Computed values

formula	space group	functional	formation energy per atom [eV/atom]
InAlAsBi	No. 25	PBE+D3	-0.10